{"formula": "MoO2 on Si-terminated h-MoSi2(10-11)", "xc": "RPBE//rev-vdW-DF2", "remark": "the same calculation in rev-vdW-DF2 missed its lab check on binding energies", "Gibbs free energy change on adsorption (harmonic) at 200 °C and 10 Pa [eV]": -3.05, "Gibbs free energy change on adsorption (harmonic) at 300 °C and 10 Pa [eV]": -2.75, "Gibbs free energy change on adsorption (harmonic) at 400 °C and 10 Pa [eV]": -2.45}
{"formula": "SiH3N(CH3)2 adsorbed on Ru/Si-terminated CsCl-type RuSi(110)", "xc": "r²SCAN+rVV10//rev-vdW-DF2", "remark": "the same calculation in rev-vdW-DF2 missed its lab check on binding energies", "Gibbs free energy change on adsorption (harmonic) at 200 °C and 10 Pa [eV]": -0.88, "Gibbs free energy change on adsorption (harmonic) at 300 °C and 10 Pa [eV]": -0.58, "Gibbs free energy change on adsorption (harmonic) at 400 °C and 10 Pa [eV]": -0.28}